Q: What does DFT (r2SCAN) give for tetragonal BH₅Na₂ in I4̄2d, No. 122?
A: The shear modulus is 8.1 GPa and the Young's modulus is 21 GPa.

Q: What does DFT (r2SCAN) give for rhombohedral AlF₆Li₃ in R3, No. 146?
A: The shear modulus is 38.1 GPa and the Young's modulus is 97 GPa.

Task: estimate the DFT (r2SCAN) result for YOs2 in Fd-3m.
Answer: shear modulus 30 GPa and Young's modulus 85 GPa

Q: What does DFT (PBE) give for tetragonal B₄ErIr₄ in P4₂/nmc, No. 137?
A: The shear modulus is 95.5 GPa and the Young's modulus is 255 GPa.

Task: estimate the r2SCAN+rVV10 result for Ca4Bi2O in I4/mmm.
Answer: shear modulus 35 GPa and Young's modulus 85 GPa

Task: estimate the r2SCAN+rVV10 result for Tl2MgBr4 in Cmmm.
Answer: shear modulus 9 GPa and Young's modulus 23 GPa

Task: estimate the DFT (r2SCAN) result for orthorhombic As₃CoMn₃Pd₂ in Amm2, No. 38.
Answer: shear modulus 36 GPa and Young's modulus 96.6 GPa

Q: What does DFT (PBE) give for cubic Os₂TaZn in Fm3̄m, No. 225?
A: The shear modulus is 95.7 GPa and the Young's modulus is 256 GPa.

Task: estimate the r2SCAN+rVV10 result for inverse spinel FeGa₂O₄ in Imma, No. 74.
Answer: shear modulus 73 GPa and Young's modulus 195 GPa

Task: estimate the r2SCAN+U result for tetragonal O₅Ti₄ in I4/m, No. 87.
Answer: shear modulus 100 GPa and Young's modulus 253 GPa

Task: estimate the DFT (r2SCAN) result for rhombohedral AlBiO₃.
Answer: shear modulus 71.8 GPa and Young's modulus 183 GPa

Task: estimate the DFT (r2SCAN) result for rhombohedral F₆FeSc in R3̄, No. 148.
Answer: shear modulus 29.7 GPa and Young's modulus 55 GPa

Q: What does r2SCAN+rVV10 give for monoclinic HgO₂Tl₂ in C2/m, No. 12?
A: The shear modulus is 13 GPa and the Young's modulus is 33 GPa.

Q: What does DFT (r2SCAN) give for tetragonal AcLa₂S₄ in I4̄2d, No. 122?
A: The shear modulus is 19 GPa and the Young's modulus is 53 GPa.

Task: estimate the DFT (r2SCAN) result for rhombohedral IrO₃Sr in R3̄c, No. 167.
Answer: shear modulus 64 GPa

Task: estimate the DFT (r2SCAN) result for tetragonal BReSi in I4mm, No. 107.
Answer: shear modulus 205.7 GPa and Young's modulus 498 GPa

Task: estimate the DFT (r2SCAN) result for triclinic BaMg₃N₄Si in P1̄, No. 2.
Answer: shear modulus 67 GPa and Young's modulus 165 GPa

Q: What does r2SCAN+rVV10 give for orthorhombic RuSe₃Th in Pnma, No. 62?
A: The shear modulus is 46.5 GPa and the Young's modulus is 121 GPa.

Q: What does DFT (PBE) give for hexagonal HfMo₂ in P6₃/mmc, No. 194?
A: The shear modulus is 63 GPa and the Young's modulus is 171 GPa.

Task: estimate the DFT (r2SCAN) result for cubic Ca₆N₂PbPt in Fm3̄m, No. 225.
Answer: shear modulus 48.8 GPa and Young's modulus 116 GPa

Q: What does DFT (r2SCAN) give for hexagonal BaTl₂ in P6₃/mmc, No. 194?
A: The shear modulus is 20 GPa and the Young's modulus is 50 GPa.

Task: estimate the DFT (r2SCAN) result for YZnSi in I-4m2.
Answer: shear modulus 66 GPa and Young's modulus 160 GPa

Q: What does DFT (r2SCAN) give for V-phase AlSc₂Si₂?
A: The shear modulus is 80 GPa and the Young's modulus is 193 GPa.

Q: What does DFT (r2SCAN) give for infinite-layer FeO₂Sr in P4/mmm, No. 123?
A: The shear modulus is 68 GPa and the Young's modulus is 172 GPa.

Q: What does DFT (PBE) give for hexagonal InPdTb in P6̄2m, No. 189?
A: The shear modulus is 25.6 GPa and the Young's modulus is 70 GPa.

Q: What does DFT (r2SCAN) give for orthorhombic GePdTi in Pnma, No. 62?
A: The shear modulus is 75.7 GPa and the Young's modulus is 197 GPa.

Task: estimate the DFT (r2SCAN) result for hexagonal CdLu₃ in P6₃/mmc, No. 194.
Answer: shear modulus 29 GPa and Young's modulus 74 GPa

Task: estimate the DFT (r2SCAN) result for monoclinic Ba₂CeO₆Ta in C2/m, No. 12.
Answer: shear modulus 46 GPa and Young's modulus 124 GPa

Q: What does r2SCAN+rVV10 give for tetragonal CdCsP in P4/nmm, No. 129?
A: The shear modulus is 18 GPa and the Young's modulus is 45 GPa.

Task: estimate the r2SCAN+U result for Ni3(BO3)2 in Pnnm.
Answer: shear modulus 83 GPa and Young's modulus 213 GPa

Task: estimate the DFT (r2SCAN) result for rhombohedral As₃Be₄K in R3̄m, No. 166 (spin polarization neglected).
Answer: shear modulus 45 GPa and Young's modulus 108 GPa

Q: What does DFT (r2SCAN) give for MnB2 in R-3m?
A: The shear modulus is 185 GPa and the Young's modulus is 417 GPa.